First-principles data

- RhZn₅ (space group Immm, #71): r2SCAN elastic constant C44 42.1 GPa, elastic constant C55 60.1 GPa, elastic constant C66 47.0 GPa
- TmWO4Br (space group P-1): r2SCAN elastic constant C44 17.8 GPa, elastic constant C55 26.9 GPa, elastic constant C66 20.4 GPa, elastic constant C14 1.3 GPa, elastic constant C15 3.4 GPa, elastic constant C16 3.3 GPa
- Y₁₂MgCu₆ (space group Im3̄, #204): r2SCAN elastic constant C11 95.0 GPa, elastic constant C12 34.5 GPa, elastic constant C44 28.0 GPa
- FeV₃O₈ (space group P1̄, #2): r2SCAN+U elastic constant C44 79.2 GPa, elastic constant C55 65.6 GPa, elastic constant C66 58.6 GPa, elastic constant C14 -0.1 GPa, elastic constant C15 -7.4 GPa, elastic constant C16 2.0 GPa
- SrSiF₆ (space group R3̄m, #166): r2SCAN elastic constant C11 110 GPa, elastic constant C12 57.6 GPa, elastic constant C13 37.9 GPa, elastic constant C33 157 GPa, elastic constant C44 30.4 GPa, elastic constant C14 5.3 GPa
- C₁₂H₁₀Eu₂O₁₆ (space group P1̄, #2): r2SCAN+rVV10 elastic constant C44 38.9 GPa, elastic constant C55 20.1 GPa, elastic constant C66 30.4 GPa, elastic constant C14 10.5 GPa, elastic constant C15 -7.9 GPa, elastic constant C16 4.2 GPa
- BaNiSnGe₂ (space group I4mm, #107): r2SCAN elastic constant C11 116 GPa, elastic constant C12 52.8 GPa, elastic constant C13 45.7 GPa, elastic constant C33 115 GPa, elastic constant C44 46.0 GPa, elastic constant C66 43.0 GPa
- Na4Ti5O12 (space group C2/m): r2SCAN elastic constant C11 161 GPa, elastic constant C12 60.1 GPa, elastic constant C13 49.4 GPa, elastic constant C22 323 GPa, elastic constant C23 37.3 GPa, elastic constant C33 118 GPa
- LaInAs (space group P4/nmm): r2SCAN+rVV10 elastic constant C11 99.8 GPa, elastic constant C12 64.7 GPa, elastic constant C13 15.4 GPa, elastic constant C33 169 GPa, elastic constant C44 15.2 GPa, elastic constant C66 61.5 GPa
- C₁₃H₇CdNO₅ (space group P1̄, #2): r2SCAN+rVV10 elastic constant C44 23.3 GPa, elastic constant C55 16.0 GPa, elastic constant C66 21.5 GPa, elastic constant C14 -20.3 GPa, elastic constant C15 12.9 GPa, elastic constant C16 -16.3 GPa
- Y₃Ga₂ (space group I4/mcm, #140): r2SCAN elastic constant C11 125 GPa, elastic constant C12 27.3 GPa, elastic constant C13 34.0 GPa, elastic constant C33 139 GPa, elastic constant C44 41.4 GPa, elastic constant C66 38.0 GPa
- V2Mo3Cr2 (space group C2/m): r2SCAN elastic constant C46 6.3 GPa